[LDA] Rb2LiRhH6(11-20) surface [P-3m1], film thickness 8.9 Å: ionization potential (IP) = 4.52 eV
[PBEsol+D3(BJ)] SrSiAs2(110) surface [I-42d], film thickness 5.0 Å: ionization potential (IP) = 4.42 eV
[r2SCAN+rVV10] Ag2CrGaF8(010) surface [Cmmm], film thickness 7.6 Å: ionization potential (IP) = 6.94 eV
[LDA] TiSnPtS6 [R3], atomically thin sheet, 3-layer slab (remark: doubtful: the cells may differ in a second way, such as a distortion that only some of them made, so their differences needn't come from the stated change): ionization potential (IP) = 6.62 eV
[r2SCAN] CsPbBiCl6(11-20) surface [P312], film thickness 7.3 Å: ionization potential (IP) = 7.06 eV
[r2SCAN+D3(BJ)-ATM] Y2O2BrI [P4mm], atomically thin sheet, layer count 1: ionization potential (IP) = 6.50 eV
[r2SCAN+rVV10] MgNi3F8 [R-3m], atomically thin sheet, 2-layer slab: ionization potential (IP) = 7.92 eV
[r2SCAN] ordered RbCl0.8I0.2(100) surface [C2/m], film thickness 20.5 Å: ionization potential (IP) = 4.59 eV
[HSE06] MgCdSSe(11-20) surface [P3m1], film thickness 10.4 Å: ionization potential (IP) = 6.77 eV
[PBEsol+D3(BJ)] rutile SnO2(101) surface [P4_2/mnm], film thickness 5.3 Å: ionization potential (IP) = 7.08 eV [expt.: SnO2 (P42/mnm): ionisation energy = 8.6 eV]
[r2SCAN+rVV10] Na3CrO4(100) surface [I-42m], film thickness 5.0 Å: ionization potential (IP) = 2.67 eV
[r2SCAN] RbGaPH(11-20) surface [P3m1], film thickness 7.9 Å: ionization potential (IP) = 3.77 eV